Task: estimate the PET-OMat-S+D3(BJ) (machine-learned potential) result for AlBN2 (P3m1).
Answer: Voigt–Reuss–Hill shear modulus 141.7 GPa, aggregate Young's modulus Y (VRH) 357.6 GPa, elastic constant C11 421.5 GPa, elastic constant C12 166.1 GPa, elastic constant C13 115.6 GPa and elastic constant C33 639.9 GPa

Q: What does mBEEF give for Cr2AgS4 (Fd-3m, No. 227) (UUDD spin arrangement)?
A: The largest local magnetic moment (spin contribution) is 2.925 μB and the total energy with respect to the solution started from parallel spins is 108.4 meV per Cr atom.

Q: What does DFT (r2SCAN) give for AgCu3Al3 (R3m)?
A: The average volume per atom is 14 Å3/atom.

Q: What does hybrid DFT (HSE06) give for Ru4Co2PdNi (Amm2, No. 38) (lattice parameters set to Fe4Co2PdNi values)?
A: The magnetic moment is 1.0 μB/atom.

Task: estimate the DFT (PBEsol) result for Sr4CaS5 (I4/mmm, No. 139) (remark: doubtful).
Answer: conduction-band effective mass 0.40 mₑ

Task: estimate the optB86b-vdW result for GaNBr (C2/m, No. 12).
Answer: hole effective mass (harmonic mean over directions) 0.587 mₑ

Q: What does HSE06+D3 give for CIN (R3m, No. 160) (remark: doubtful)?
A: The hole effective mass (harmonic mean over directions) is 2.029 mₑ.

Q: What does SCAN0 give for BaLa2MgS5 (I4/mcm, No. 140)?
A: The theoretical energy band gap is 3.2 eV.

Q: What does DFT (LDA) give for a 2D sheet of Sn4Se3Te (+2.25% in-plane biaxial strain)?
A: The theoretical energy band gap is 1.1 eV.

Task: estimate the hybrid DFT (HSE06) result for Na2Sb2SeS3 (C2/m, No. 12).
Answer: theoretical energy band gap 1.5 eV

Task: estimate the DFT (PBEsol) result for Sb2O3 (P6_3mc, No. 186) (external pressure of 4 GPa).
Answer: hole effective mass (harmonic mean over directions) 0.802 mₑ

Task: estimate the TM result for Sc3CoAg2 (P4/mmm, No. 123) (lattice parameters set to Sc3CoCu2 values).
Answer: theoretical energy band gap 0.0 eV

Q: What does SCAN+rVV10 give for Ta2W3Mo2 (R-3m)?
A: The density of states within about 0.2 eV of the Fermi energy is 0.397 states/eV per atom.

Q: What does DFT (r2SCAN) give for CoGa2O6 (Pnnm, No. 58) (ferromagnetic)?
A: The enthalpy of formation is -1.3 eV per atom.

Task: estimate the r2SCAN50 result for AgZnVO4 (I-4).
Answer: theoretical minimum direct band gap 7.573 eV

Task: estimate the mBJ result for AlHfTaO6 (P42nm).
Answer: conduction-band effective mass 1.51 mₑ

Task: estimate the DFT (r2SCAN) result for Ag2InF5 (Cmcm, No. 63) (-0.5% isotropic strain within the (010) plane).
Answer: theoretical minimum direct band gap 1.593 eV

Task: estimate the SevenNet-0 (machine-learned potential) result for NbCo2Al3 (P4/mmm).
Answer: enthalpy of formation -0.6 eV per atom

Q: What does MS-PBEl give for Sc4ZrFe5 (P4/mmm, No. 123) (external pressure of 6 GPa)?
A: The density of states within about 0.2 eV of the Fermi energy is 0.809 states/eV per atom and the largest local magnetic moment (spin contribution) is 2.014 μB.

Q: What does hybrid DFT (HSE06) give for UAu4Al (F-43m, No. 216)?
A: The magnetic moment is 0.5 μB/atom.

Q: What does hybrid DFT (HSE06) give for Hf4NbCrN6 (Amm2)?
A: The enthalpy of formation is -1.4 eV per atom.

Q: What does r2SCAN+rVV10 give for InSnBi (P-43m) (remark: doubtful)?
A: The density of states within about 0.4 eV of the Fermi energy is 0.547 states/eV per atom.

Task: estimate the TM result for PbCdSn2Se4 (Cmme, No. 67) (remark: doubtful: it includes the strain energy of another functional's geometry).
Answer: enthalpy of formation -0.5 eV per atom

Task: estimate the SG4 result for Ta4V5 (I4/mmm, No. 139).
Answer: average volume per atom 15 Å3/atom